Simulation summary

HSE06 predicts that CoPdP in P4/nmm (r²SCAN geometry) has a product ρλ of resistivity and mean free path (constant mean free path, along a) of 37.1 ×10⁻¹⁶ Ω m², a product ρλ of resistivity and mean free path (constant mean free path, along c) of 32.8 ×10⁻¹⁶ Ω m² and a product ρλ of resistivity and mean free path (constant mean free path, from the conductivity's mean over directions) of 35.5 ×10⁻¹⁶ Ω m².
transition-state theory on optB88-vdW//r2SCAN+rVV10 gives tricarbonyl(2,3-dimethylbutadiene)ruthenium adsorbed on a full inhibitor layer of trimethoxy(propyl)silane (bound by Si(nPr)(OMe)3 → SiC5H13O2* + CH3O*; 1.7 per nm²), less one molecule per cell, on bare TiN(100) (1.78 nm² cell) (remark: not checked against measurements; with estimated vibrations) a Arrhenius activation energy of molecular desorption (250 °C) of 1.59 eV, a log10 of the rate constant of molecular desorption in s⁻¹ (150 °C) of 1.5, a log10 of the rate constant of molecular desorption in s⁻¹ (250 °C) of 5.1 and a log10 of the rate constant of molecular desorption in s⁻¹ (350 °C) of 7.6.
transition-state theory on rev-vdW-DF2//r2SCAN+rVV10 predicts that the reaction Hf(NMe2)4 → C8H23HfN4* + H* (by C-H scission; Hf(NMe2)4 = tetrakis(dimethylamido)hafnium) at a full inhibitor layer of trichloro(propyl)silane (bound by Si(nPr)Cl3 → SiC3H7Cl* + 2 Cl*; 1.3 per nm²), less one molecule per cell, on bare Ru(0001) (1.57 nm² cell, gas at 10 Pa) (remark: not checked against measurements; the inhibitors move aside, over an unknown barrier; with estimated vibrations) has a Arrhenius activation energy of the reaction from the adsorbed state (250 °C) of 0.44 eV, a log10 of the rate constant of the reaction from the adsorbed state in s⁻¹ (250 °C) of 8.9, a log10 of the reverse rate constant in s⁻¹ (250 °C) of 4.6 and a log10 of the reaction probability per collision (250 °C) of 0.0.
optB88-vdW//r2SCAN+rVV10 gives the reaction O-H* + Ru(acac)3 → O-Ru(acac)2* + Hacac (Ru(acac)3 = tris(acetylacetonato)ruthenium) at a full inhibitor layer of (dimethylamino)trimethylsilane (bound by SiMe3(NMe2) + H* → SiC3H9* + C2H7N; 2.8 per nm²), less one molecule per cell, on OH-terminated amorphous SiO₂ (4.1 OH nm⁻²) (1.45 nm² supercell) (remark: not checked against measurements; one patch of a glass that a learned potential made; the slab has a lower form; the top may be a constrained point on the way into the layer) a transition-state energy (relative to the separated reactants) of 0.60 eV.
HSE06 on r2SCAN geometries predicts that interstitial H (charge 0; as H on metal; nearest metals Zn at 1.7 Å, In at 2.1 Å, In at 3.0 Å, In at 3.1 Å and In at 3.2 Å) in amorphous ternary oxide containing indium and zinc in a mole ratio of 5 to 1 (remark: not checked against measurements; a learned potential made the glass; the structure isn't a minimum in HSE06; this form is never the stable one in HSE06) has a standard deviation of the whole ESR pattern from In, Ga and H hyperfine splittings of 28.3 mT, a standard deviation of the whole ESR pattern from In, Ga and H hyperfine splittings (without the nucleus that adds most) of 13.7 mT and a participation ratio of the spin (as a share of a cell of about 170 atoms) of 0.024.
r2SCAN-D4//ωB97X-D3(BJ) predicts that the I⁻ + PI⁺ ion-pair channel of gas-phase PI₂ under electron impact (remark: not checked against measurements) has a thermochemical threshold energy at 0 K of 7.79 eV.
r2SCAN gives D019 Mg₃Cd (r²SCAN geometry) a product ρλ of resistivity and mean free path (constant mean free path, along a) of 13.7 ×10⁻¹⁶ Ω m², a product ρλ of resistivity and mean free path (constant mean free path, along c) of 15.2 ×10⁻¹⁶ Ω m² and a product ρλ of resistivity and mean free path (constant mean free path, from the conductivity's mean over directions) of 14.2 ×10⁻¹⁶ Ω m².
r2SCAN predicts that N on O's site in amorphous In-Ga-Zn oxide (In:Ga:Zn = 3:2:1) (at an O site originally bonded to Ga at 1.91 Å, In at 2.17 Å, In at 2.21 Å, Zn at 2.24 Å) (remark: a learned potential made the glass; not checked against measurements, and a related check on crystals missed; one site in one model) has a transition level above valence band (+1/-1) of 0.59 eV.
optB88-vdW//r2SCAN+rVV10 predicts that bis(acetylacetonato)dioxomolybdenum adsorbed on a full inhibitor layer of (dimethylamino)trimethylsilane (bound by SiMe3(NMe2) → SiC5H14N* + ½ H2; 2.0 per nm²), less one molecule per cell, on clean Mo(110) (1.54 nm² supercell) (remark: not checked against measurements; its electronic state is in doubt) has a molecular adsorption energy (negative if bound) of -5.21 eV.
LDA on r2SCAN+rVV10 geometries predicts that an isolated Al₂O₃(2̄01) slab of 8 cation layers built from the θ phase (C2/m) (indexed with a = 11.8 Å, b = 2.9 Å, c = 5.6 Å, no adsorbates) (remark: not checked against measurements) has a surface energy (mean of both faces) of 1.5 J/m², an energy relative to the bulk α (corundum, R-3c) phase of 361.4 meV per cation, an energy of the crystal that it was cut from relative to the bulk α (corundum, R-3c) phase of 127.8 meV per cation and a magnitude of the difference between its faces' vacuum levels of 0.00 eV.
PBE0-D3(BJ)//ωB97X-D3(BJ) gives the reaction HfF₃(NH₂)(g) → HfF₃(g) + NH₂(g) (remark: not checked against measurements) a bond dissociation energy at 0 K of 4.51 eV.
PBEsol predicts that Zr2Zn in I4/mmm (r2SCAN structure) (remark: the lattice has imaginary phonons at 295 K in one or more functionals) has a ballistic conductance per area (across the (001) plane) of 0.600 ×10¹⁵ S/m², a ballistic conductance per area (across the (100) plane) of 0.796 ×10¹⁵ S/m², a ballistic conductance per area (across the (110) plane) of 0.768 ×10¹⁵ S/m², a ballistic conductance per area (across the (101) plane) of 0.793 ×10¹⁵ S/m² and a ballistic conductance per area (across the (111) plane) of 0.765 ×10¹⁵ S/m².
ωB97M-V/SMD//B3LYP-D4 predicts that H₂SO₄-assisted hydrolysis of the Si–N bond in the silicon nitride cluster model Si(NHSiH₃)₂F-NHSiH₃ in aqueous solution (1 M pre-complexed etchant, +3 explicit H2O, associative route) (remark: this method missed its lab check; no saddle was found, so a constrained structure stands in for it) has a Gibbs energy of the first transition state relative to the separated reactants (Si-O forms, 25 °C) of 44.7 kJ/mol.
RPBE//rev-vdW-DF2 gives the reaction SiH2SiH2* → 2 SiH2* on Si-terminated C54-TiSi2(111) (remark: the saddle has no imaginary mode on a rigid slab) an activation barrier from the adsorbed reactant of 0.38 eV.
PBEsol (partly with r2SCAN force constants) + T-matrix and Boltzmann transport gives substitutional vanadium on the Ge site in zinc blende GeSi (ordered cell, 1 × 10²⁰ defects per cm³, each with charge -1 and 2 unpaired electrons, no phonon scattering by free carriers) (remark: the same calculation in r2SCAN missed its lab check on dopants that give free carriers; leaves out scattering by the defect's spin or reorientation; from a small supercell, whose images affect the defect strongly; the real, disordered material conducts heat much less well) a mean phonon-defect scattering rate from the mass change alone (0.5 THz) of 0.0011 ns⁻¹, a mean phonon-defect scattering rate from the mass change alone (1 THz) of 0.018 ns⁻¹, a mean phonon-defect scattering rate from the mass change alone (1.5 THz) of 0.11 ns⁻¹, a mean phonon-defect scattering rate from the mass change alone (2 THz) of 0.52 ns⁻¹, a mean phonon-defect scattering rate from the mass change alone (3 THz) of 7.6 ns⁻¹ and a mean phonon-defect scattering rate from the mass change alone (4 THz) of 13 ns⁻¹.
r2SCAN+rVV10 gives HfO₂ (Pca2₁) doped with Ti at 6.25% of the cation sublattice (no applied stress, random alloy modelled by one Hf₃₀Ti₂O₆₄ SQS, single-domain, axis convention: 1 the longest axis, 3 parallel to P on the fluorite-referenced branch) (remark: not checked against measurements) an elastic constant C44 of 96 GPa, an elastic constant C55 of 93 GPa and an elastic constant C66 of 138 GPa.